compound, space group, system, theory, result
zinc silicon nitride, "R3m, no. 160", "biaxially strained by -3% in the (0001) plane, cell otherwise fixed", DFT (PBE), average nearest-neighbor distance 1.764 angstrom; d_min(Zn–first shell) 1.927 angstrom; distance from Zn to its farthest first-shell neighbor 2.081 angstrom
BaSrZrNbO6, "P4mm, no. 99", "biaxially strained by +2.4% in the (100) plane, cell otherwise fixed", DFT (PBE), average nearest-neighbor distance 2.255 angstrom; d_min(Sr–first shell) 2.920 angstrom; distance from Sr to its farthest first-shell neighbor 2.971 angstrom
NiClI, -, "isolated sheet, isotropic in-plane strain of -1%", DFT (PBEsol), average nearest-neighbor distance 2.491 angstrom; vertical distance between the top and bottom atoms 2.799 angstrom; d_min(Cl–first shell) 2.416 angstrom; distance from Cl to its farthest first-shell neighbor 2.416 angstrom
wurtzite copper iodide, -, "+3% strain along the [0001] axis, no transverse cell relaxation", DFT (PBE), average nearest-neighbor distance 2.656 angstrom; d_min(I–first shell) 2.656 angstrom; distance from I to its farthest first-shell neighbor 2.674 angstrom
YSc2Al2N5, "R3m, no. 160", "biaxially strained by +1.5% in the (10-10) plane, cell otherwise fixed", DFT (PBE), average nearest-neighbor distance 2.207 angstrom; d_min(Sc–first shell) 2.253 angstrom; distance from Sc to its farthest first-shell neighbor 2.270 angstrom
Ag2PdSn, "P3m1, no. 156", using the Ag2CuSn cell parameters, DFT (PBEsol), average nearest-neighbor distance 2.745 angstrom; mean Pd-site bond distance (CN = 12) 2.888 angstrom
ordered GaSe0.5S0.5, -, isolated sheet, DFT (PBE), average nearest-neighbor distance 2.438 angstrom; vertical distance between the top and bottom atoms 4.748 angstrom; unit cell dimension a 3.734 angstrom; mean Ga-site bond distance (CN = 4) 2.447 angstrom
InGa3Al2N6, "P3m1, no. 156", "biaxially strained by +2.4% in the (0001) plane, cell otherwise fixed", DFT (PBE), average nearest-neighbor distance 1.976 angstrom; d_min(N–first shell) 1.914 angstrom; distance from N to its farthest first-shell neighbor 2.230 angstrom
Zr3Se4S2, -, isolated sheet, DFT (PBEsol), average nearest-neighbor distance 2.600 angstrom; vertical distance between the top and bottom atoms 3.202 angstrom; unit cell dimension a 6.406 angstrom; lattice constant b 11.09 angstrom; mean Zr-site bond distance (CN = 6) 2.631 angstrom
cobalt aluminide, "P213, no. 198", "+1% strain along the [001] axis, no transverse cell relaxation", DFT (PBEsol), average nearest-neighbor distance 2.367 angstrom; d_min(Al–first shell) 2.367 angstrom; distance from Al to its farthest first-shell neighbor 2.834 angstrom
HfZrNbN3, Imm2, "+2% uniaxial strain along [100], other dimensions held", DFT (PBEsol), average nearest-neighbor distance 2.224 angstrom; d_min(Hf–first shell) 2.210 angstrom; distance from Hf to its farthest first-shell neighbor 2.229 angstrom
Hg3SeTe2, "C222, no. 21", using the Cd3SeTe2 cell parameters, r2SCAN meta-GGA, average nearest-neighbor distance 2.789 angstrom; mean Hg-site bond distance (CN = 4) 2.812 angstrom